## amorphous InGaZnO4 with 6.9 OH per nm², surface Zn atom (bonded to 4 O; 2.6 Å below the adsorbate-free surface's top heavy atom) beside intact adsorbed HfCl4, coverage 0.86 per nm²
PBEsol ΔSCF on r2SCAN+rVV10 geometries results
remark: its lab check passed, but had no case like this; one small patch, and a learned potential made the glass; the surface is metastable, as it has a lower form; its calibration, in a metal, may not carry over; a bond of the surface opens
core-level Zn 2p3/2 binding energy (from the vacuum level of the adsorbate-free surface, calibrated to one measured line): 1025.65 eV